DFT results

Ir(cod)(Cp)* → Ir(cyclo[CCH2CH2CHCHCH2CH2CH])(Cp)* + H* on Ir(211), cod: 1,5-cyclooctadiene
functional: harmonic transition-state theory on r2SCAN+rVV10//rev-vdW-DF2
remark: the same calculation in rev-vdW-DF2 missed its lab check on barriers; an adsorbate's ring lies on the surface, and has nearly left its metal; the barrier may be far too high, as the path may not begin at the reactant's lowest pose
log10 of the forward rate constant in s⁻¹ at 200 °C: 2.5
log10 of the forward rate constant in s⁻¹ at 300 °C: 4.3
log10 of the forward rate constant in s⁻¹ at 400 °C: 5.6

the reaction Rh(hfac)(CO)2* + O* → Rh(hfac)(CO)* + CO2* on Rh(111) precovered with 7.6 O per nm², 1.57 nm² cell, hfac: hexafluoroacetylacetonate
functional: harmonic transition-state theory on RPBE//rev-vdW-DF2
remark: the layer rearranges into a higher form than its reference, and a lower one may exist; the layer has a lower arrangement that the search missed; the search may have missed a lower arrangement of the layer; the barrier may be too low, as DFT didn't follow the whole path; DFT didn't follow the whole path; may be too fast, as any rise to the separated fragments isn't counted
log10 k_fwd (s⁻¹ per site, unit coverages) at 200 °C: -2.0
log10 k_fwd (s⁻¹ per site, unit coverages) at 300 °C: 0.6
log10 k_fwd (s⁻¹ per site, unit coverages) at 400 °C: 2.5

loss of one H atom from adsorbed HCOOH to the Ru(0001) surface, leaving HCOO* and H*, at a chlorine precoverage of 5.9 atoms per nm², simulation cell of 1.02 nm² in the surface plane
functional: harmonic transition-state theory on RPBE//rev-vdW-DF2
log10 of the forward rate constant in s⁻¹ at 200 °C: 9.2
log10 of the forward rate constant in s⁻¹ at 300 °C: 9.8
log10 of the forward rate constant in s⁻¹ at 400 °C: 10.3
lg(k_rev/s⁻¹) at 300 °C, site-normalised, unit coverages: 6.0